First-principles data

GGA-PBE run on SnCSi [Pm] finished: mean distance from the C site to its 4 nearest neighbours = 1.899 Å